bare Cu(111) versus methylated amorphous SiO2 (a model of SiOCH), with 2.8 Si-CH3 and 1.4 OH per nm², initial uptake of pentakis(dimethylamido)tantalum after the inhibitor butanethiol (100 Pa; a full layer wherever it stays), precursor at 10 Pa by transition-state theory on optB88-vdW//r2SCAN+rVV10 (no better than guessing on published processes) (remark: r2SCAN+rVV10 missed its lab check on sticking probabilities; first steps on ideal surfaces, not a film's selectivity; one patch of a glass that a learned potential made; the limits are for a further step that takes 1 s or no time; the slab may have a lower form; this approach missed its lab check on selectivity; uptake on Cu(111) is rough) => lower limit of the common logarithm of the Cu(111)-to-SiOCH uptake-rate ratio at 150 °C -39.8, lower limit of the common logarithm of the Cu(111)-to-SiOCH uptake-rate ratio at 250 °C -35.8, upper limit of the log10 uptake-rate ratio Cu(111)/SiOCH at 150 °C -29.1, upper limit of the log10 uptake-rate ratio Cu(111)/SiOCH at 250 °C -24.6